Computed values

GGA-PBEsol run on CrCu3Te4 (space group P-43m) finished: mean density of states in a window of roughly ±0.2 eV centred on EF = 0.386 states/eV per atom, spin polarization near the Fermi level = 95.19 %, largest on-site spin moment = 1.549 μB
optB88-vdW+SOC run on Ag5CoAl4 (space group P4/mmm) finished: mean density of states in a window of roughly ±0.2 eV centred on EF = 0.507 states/eV per atom, largest on-site spin moment = 1.273 μB, largest single-atom μ_orb (magnitude) = 0.135 μB
OFR2 run on Pt2ZnSn4 (space group R-3m), on the lattice of Pt2AuSn4 finished: mean density of states in a window of roughly ±0.2 eV centred on EF = 0.342 states/eV per atom
r²SCAN run on MoIrRh3Ni3 (space group P-4m2) finished: mean density of states in a window of roughly ±0.2 eV centred on EF = 1.546 states/eV per atom, Voigt–Reuss–Hill shear modulus = 108.0 GPa, polycrystalline Young's modulus (Hill) = 286.1 GPa, c11 = 362.0 GPa, c12 = 235.4 GPa, c13 = 216.4 GPa
LDA run on Pt3Co3Ni4 (space group P3m1) finished: mean density of states in a window of roughly ±0.2 eV centred on EF = 1.465 states/eV per atom, spin polarization near the Fermi level = -68.66 %, largest on-site spin moment = 1.701 μB
LDA run on WC-type niobium(III) nitride finished: mean density of states in a window of roughly ±0.2 eV centred on EF = 0.128 states/eV per atom
GGA-PBEsol run on Ni3Se4 (space group C2/m), on the lattice of Pd3Se4 finished: mean density of states in a window of roughly ±0.2 eV centred on EF = 0.667 states/eV per atom
r2SCAN+SOC run on Mg5Pd4Ni (space group P4/mmm) (remark: doubtful) finished: mean density of states in a window of roughly ±0.2 eV centred on EF = 0.315 states/eV per atom
HSE run on ZrNb2Mn (space group P4/mmm), +4.5% uniaxial strain along [110] finished: mean density of states in a window of roughly ±0.2 eV centred on EF = 0.627 states/eV per atom, mean Fermi speed = 5.104 10⁵ m/s
LDA run on Al3NbMo4 (space group P4/mmm), -1.5% biaxial strain in the (100) plane finished: mean density of states in a window of roughly ±0.2 eV centred on EF = 0.602 states/eV per atom
AM05 run on TiNb2Sn (space group P42/mmc) finished: mean density of states in a window of roughly ±0.2 eV centred on EF = 1.589 states/eV per atom
BLYP run on CaPt4In2Sn (space group R-3m), on the lattice of CaAu4In2Sn (remark: doubtful) finished: mean density of states in a window of roughly ±0.2 eV centred on EF = 0.386 states/eV per atom